Within LAK on r²SCAN geometries, a Ga atom (bonded to 4 O; 3.50 Å from the defect) at interstitial H (charge -1; as a hydroxyl; nearest metals Zn at 2.6 Å, Zn at 2.7 Å, Zn at 2.8 Å, In at 2.9 Å and In at 3.3 Å) in non-crystalline InGaZnO$_{4}$ formed by cooling at 270 kelvin per picosecond (remark: such values missed their lab check; a learned potential made the glass; metals trap two of the electrons, and in HSE06 such forms are almost never as stable as charge +1; includes a lasting rearrangement of the glass) is found to have a C_Q (e²qQ/h) of ⁷¹Ga of -24.0 MHz.

A Ga atom (bonded to 5 O; 3.85 Å from the defect) at an O vacancy (charge 0; the missing O was bonded to 3 Ga; nearest metals Ga at 1.5 Å, Ga at 1.6 Å, Ga at 2.2 Å, Ga at 3.4 Å and Ga at 3.5 Å) in amorphous Ga$_{2}$O$_{3}$ was studied in DFT-r2SCAN (remark: such values missed their lab check; a learned potential made the glass), where its C_Q (e²qQ/h) of ⁷¹Ga equals -11.9 MHz and its quadrupolar asymmetry parameter η$_{Q}$ equals 0.83.

Within DFT-r2SCAN, a Ga atom (bonded to 4 O; 3.03 Å from the defect) at an O vacancy holding two H (charge +2; as one H on metal and a hydroxyl; the missing O was bonded to 1 In, 2 Ga and 1 Zn; nearest metals Zn at 1.8 Å, In at 2.0 Å, Ga at 2.4 Å, Ga at 2.8 Å and Ga at 3.2 Å) in a-In–Ga–Zn–O with cation ratio In:Ga:Zn = 1:2:1 (remark: such values missed their lab check; a learned potential made the glass; includes a lasting rearrangement of the glass) is found to have a C_Q (e²qQ/h) of ⁷¹Ga of 15.3 MHz and a quadrupolar asymmetry parameter η$_{Q}$ of 0.72.

A Ga atom (bonded to 4 O at 1.84 to 1.87 Å) in amorphous In-Ga-Zn oxide (In:Ga:Zn = 1:4:1) (defect-free, quenched sample 1) was studied in r²SCAN with semicore states (remark: such values missed their lab check; a learned potential made the glass), where its C_Q (e²qQ/h) of ⁷¹Ga equals 27.2 MHz.

A Ga atom (bonded to 5 O; to 4 O without the defect; 3.29 Å from the defect) at an O vacancy (charge +2; the missing O was bonded to 1 In, 1 Ga and 1 Zn; nearest metals In at 2.4 Å, Zn at 2.4 Å, Ga at 3.2 Å, Ga at 3.3 Å and In at 3.4 Å) in amorphous In-Ga-Zn oxide (In:Ga:Zn = 1:3:2) was studied in HSE06 on r²SCAN geometries (remark: such values missed their lab check; a learned potential made the glass; includes a lasting rearrangement of the glass), where its C_Q (e²qQ/h) of ⁷¹Ga equals 12.8 MHz.

Within HSE06 on r²SCAN geometries, a Ga atom (bonded to 4 O; 3.79 Å from the defect) at interstitial H (charge -1; as H on metal; nearest metals Ga at 1.7 Å, Ga at 2.0 Å, Ga at 2.5 Å, Zn at 2.9 Å and Ga at 3.1 Å) in amorphous gallium zinc oxide with an atomic Ga:Zn ratio of 5:1 (remark: such values missed their lab check; a learned potential made the glass; usually not the lowest form at this charge) is found to have a C_Q (e²qQ/h) of ⁷¹Ga of 14.4 MHz.

A Ga atom (bonded to 4 O; 3.86 Å from the defect) at an O vacancy holding one H (charge -1; as H on metal; the missing O was bonded to 3 In and 1 Ga; nearest metals Ga at 1.4 Å, In at 2.0 Å, In at 2.5 Å, In at 3.6 Å and Ga at 3.9 Å) in a-In–Ga–Zn–O with cation ratio In:Ga:Zn = 3:1:1 was studied in DFT-r2SCAN (remark: such values missed their lab check; a learned potential made the glass; metals trap two of the electrons, and in HSE06 such forms are almost never as stable as charge +1), where its C_Q (e²qQ/h) of ⁷¹Ga equals 9.3 MHz and its quadrupolar asymmetry parameter η$_{Q}$ equals 0.56.

A Ga atom (bonded to 4 O; 3.74 Å from the defect) at interstitial H (charge -1; as H on metal; nearest metals Zn at 1.6 Å, Ga at 2.4 Å, Zn at 2.8 Å, Zn at 2.9 Å and Zn at 3.0 Å) in a-In–Ga–Zn–O with cation ratio In:Ga:Zn = 1:3:6 was studied in HSE06 on r²SCAN geometries (remark: such values missed their lab check; a learned potential made the glass; usually not the lowest form at this charge), where its C_Q (e²qQ/h) of ⁷¹Ga equals -21.6 MHz.

A Ga atom (bonded to 4 O; 2.96 Å from the defect) at interstitial H (charge +1; as a hydroxyl; nearest metals Ga at 2.5 Å, In at 2.7 Å, Ga at 2.8 Å, Zn at 2.8 Å and In at 2.9 Å) in a-In–Ga–Zn–O with cation ratio In:Ga:Zn = 2:2:1 was studied in DFT-r2SCAN (remark: such values missed their lab check; a learned potential made the glass), where its C_Q (e²qQ/h) of ⁷¹Ga equals 13.9 MHz and its quadrupolar asymmetry parameter η$_{Q}$ equals 0.21.

A Ga atom (bonded to 4 O; 3.66 Å from the defect) at an O vacancy (charge 0; the missing O was bonded to 4 In; nearest metals In at 1.9 Å, In at 2.1 Å, In at 2.2 Å, Ga at 3.3 Å and In at 3.6 Å) in amorphous indium gallium oxide with an atomic In:Ga ratio of 1:2 was studied in DFT-r2SCAN (remark: such values missed their lab check; a learned potential made the glass), where its C_Q (e²qQ/h) of ⁷¹Ga equals 19.7 MHz and its quadrupolar asymmetry parameter η$_{Q}$ equals 0.43.

Within DFT-r2SCAN, a Ga atom (bonded to 4 O; 3.33 Å from the defect) (the lower in coupling of 2 such) at an O vacancy (charge +2; the missing O was bonded to 3 Ga; nearest metals Ga at 2.0 Å, Ga at 2.1 Å, Ga at 2.5 Å, In at 3.0 Å and Ga at 3.3 Å) in amorphous indium gallium oxide with an atomic In:Ga ratio of 1:5 (remark: such values missed their lab check; a learned potential made the glass; the sign means little, as η is near 1) is found to have a C_Q (e²qQ/h) of ⁷¹Ga of -18.1 MHz and a quadrupolar asymmetry parameter η$_{Q}$ of 0.96.